DFT results

Q: What does SOGGA give for Cd₃STe₂ (space group Imm2, no. 44) (ε_biax = -2% in the (001) plane)?
A: The mean electron effective mass is 0.07 m_e.